## rhodium platinum silicide (RhPtSi) in F-43m, Ir_Pt defect, site fraction 1/8
DFT-PBEsol results
DOS within ~0.4 eV of EF: 0.370 states/eV per atom

## CaPd2PAs in I4mm, Bi_As defect, site fraction 1/9
r2SCAN+SOC results
DOS within ~0.4 eV of EF: 0.386 states/eV per atom

## Mg4La2IrCu intermetallic in Amm2, O_i^{0} defect, 24-atom simulation cell
N12 results
DOS within ~0.4 eV of EF: 0.596 states/eV per atom

## SnAg2InBi intermetallic in P3m1
DFT-PBEsol results
DOS within ~0.4 eV of EF: 0.382 states/eV per atom

## Pt4SSe7 in P3m1
OFR2 results
DOS within ~0.4 eV of EF: 0.204 states/eV per atom

## zirconium ruthenium phosphide (ZrRu6P4) in P-6m2
DFT-PBEsol results
DOS within ~0.4 eV of EF: 0.381 states/eV per atom

## lanthanum yttrium rhodium antimonide (La2YRh4Sb3) in P-4m2
DFT-HSE06 results
DOS within ~0.4 eV of EF: 0.550 states/eV per atom

## FeIr2Rh intermetallic in Pmm2
DFT-r2SCAN results
remark: not the ground state
DOS within ~0.4 eV of EF: 0.943 states/eV per atom
spin polarization P close to the Fermi level: -1.51 %
maximum spin magnetic moment on a single atom: 3.219 Bohr magnetons

## Ca4Ag3PdZn2 intermetallic in C2
r2SCAN+SOC results
DOS within ~0.4 eV of EF: 0.506 states/eV per atom

## hafnium tantalum molybdenum carbide (Hf2Ta3Mo3C8) in P1, V_Mo^{0} defect (site 1 of 3), 32-atom simulation cell
HSEsol results
remark: doubtful: the cells may differ in a second way, such as a distortion that only some of them made, so their differences needn't come from the stated change
DOS within ~0.4 eV of EF: 0.232 states/eV per atom

## Pd2AgCuIn intermetallic in R3m, Bi_Ag defect, site fraction 1/7
BEEF-vdW results
DOS within ~0.4 eV of EF: 0.480 states/eV per atom

## tantalum gallium silicide (Ta5Ga2Si) in Fmmm, V_Si^{0} defect, 32-atom simulation cell
DFT-r2SCAN results
DOS within ~0.4 eV of EF: 0.498 states/eV per atom

## LaSc3Al8 intermetallic in Cm, V_Sc^{0} defect (next to 12 Al and 4 Sc), 36-atom simulation cell
DFT-HSE06 results
DOS within ~0.4 eV of EF: 0.445 states/eV per atom

## niobium tungsten molybdenum selenide (NbWMo2Se8) in Cm, H_i^{0} defect, 24-atom simulation cell
GFN1-xTB (tight binding) results
DOS within ~0.4 eV of EF: 0.619 states/eV per atom

## tantalum boride (TaB2) in P-3m1, Lu_Ta defect, site fraction 1/18
r2SCAN+SOC results
DOS within ~0.4 eV of EF: 0.296 states/eV per atom

## ZrIr7 intermetallic in Fm-3m, V_Ir^{0} defect (next to 12 Ir), 32-atom simulation cell
mBEEF results
DOS within ~0.4 eV of EF: 0.729 states/eV per atom